Calculated properties

Within PET-MAD-S 1.6 (machine-learned potential), CaAg2GeS4 (space group I-42m) (-1.5% uniaxial strain along [001]) is found to have a strain-induced change in total energy of 0.874 meV atom⁻¹ and a uniaxial stress σ (positive in tension) of -0.872 GPa.
Within MACE-MPA-0 (machine-learned potential), Ti5C4N (space group Immm) (+0.75% biaxial strain in the (010) plane) is found to have a strain-induced change in total energy of 2.313 meV atom⁻¹ and an average in-plane stress (tensile positive) of 4.826 GPa.
Within PET-OMAD-S (machine-learned potential), MoPd (space group Pmma) (+4.5% biaxial strain in the (100) plane, other dimensions held) is found to have a strain-induced change in total energy of 88.63 meV atom⁻¹ and an average in-plane stress (tensile positive) of 18.97 GPa.
YScTaNbO8 (space group P2, No. 3) (ε = +3% along [100], all other strain components zero) was studied in MACE-MPA-0 (machine-learned potential), where its strain-induced change in total energy equals 8.860 meV atom⁻¹ and its uniaxial stress σ (positive in tension) equals 7.432 GPa.
Pd2Pb (space group P63/mmc, No. 194) (+1% (0001) biaxial strain) was studied in SevenNet-l3i5 (machine-learned potential), where its strain-induced change in total energy equals 2.186 meV atom⁻¹ and its average in-plane stress (tensile positive) equals 1.847 GPa.
Within MACE-MPA-0 (machine-learned potential), L21-TiNi2Al (+0.8% (001) biaxial strain) is found to have a strain-induced change in total energy of 0.640 meV atom⁻¹ and an average in-plane stress (tensile positive) of 1.030 GPa.
Within Stillinger-Weber (force field), Cd3Hg2S3Te2 (space group I-4m2, No. 119) (ε = +2.4% along [001], all other strain components zero) is found to have a strain-induced change in total energy of 3.991 meV atom⁻¹ and a uniaxial stress σ (positive in tension) of 1.871 GPa.
CdHg3S2Te2 (space group R3m, No. 160) (ε = +2% along [1-100], all other strain components zero) was studied in Stillinger-Weber (force field), where its strain-induced change in total energy equals 2.794 meV atom⁻¹ and its uniaxial stress σ (positive in tension) equals 1.542 GPa.
scheelite-type NaO4I (space group I41/a) (+1% biaxial strain in the (001) plane, other dimensions held) was studied in LDA, where its strain-induced change in total energy equals 0.904 meV atom⁻¹ and its average in-plane stress (tensile positive) equals 1.069 GPa.
Sc2FeCo3 (space group R-3m) (-1.6% biaxial strain in the (0001) plane) was studied in GGA-PBEsol, where its strain-induced change in total energy equals 5.105 meV atom⁻¹ and its average in-plane stress (tensile positive) equals -4.204 GPa.
Te3As4 (space group R-3m, No. 166) (uniaxial strain ε = -3% along [0001]) was studied in r2SCAN+D3(BJ), where its strain-induced change in total energy equals 2.569 meV atom⁻¹ and its uniaxial stress σ (positive in tension) equals -1.067 GPa.
Within r²SCAN, ordered Cs1.5Rb1.5Bi (space group P3m1, No. 156) (+1.6% (0001) biaxial strain, out-of-plane dimension fixed) is found to have a strain-induced change in total energy of 1.978 meV atom⁻¹ and an average in-plane stress (tensile positive) of 0.369 GPa.